Calculated properties

With r2SCAN on r2SCAN+rVV10 geometries, we obtain for a surface Ru atom (bonded to H and 9 Ru; level with the adsorbate-free surface's top heavy atom; one of 2 alike) beside the adsorbed product of the step NMe2* → MeN=CH2* + H* (earlier: NMe2 is adsorbed alone) on clean Ru(0001) surface (θ = 0.99 nm⁻²) (remark: the product may have lower forms) a ground-state Bader charge of Ru of 0.01 e and a Ru Bader charge (core-hole state, incl. hole charge) of -0.27 e.

Calculations on a surface Ru atom (bonded to 6 Al and 4 Ru, and to N of the adsorbate; 0.1 Å above the adsorbate-free surface's top heavy atom; one of 2 alike) beside intact adsorbed benzotriazole on clean RuAl(110) (θ = 1.00 nm⁻²) with r2SCAN on r2SCAN+rVV10 geometries yield a ground-state Bader charge of Ru of -1.39 e and a Ru Bader charge (core-hole state, incl. hole charge) of -1.29 e.